First-principles data

[r²SCAN+rVV10] PbCdBaSrTe4 (space group P-1) (remark: doubtful: it includes the strain energy of another functional's geometry): ΔE_mix vs. P2/m SrBa2PbTe4 and P2/m SrCd2PbTe4 = 57.49 meV per atom
[DFT (PBEsol)] Pb2Cd3BaSr2Te8 (space group C2/m) (remark: doubtful: the cell and its end members may not have kept one structure): ΔE_mix vs. P2/m SrBa2PbTe4 and P2/m SrCd2PbTe4 = 43.87 meV per atom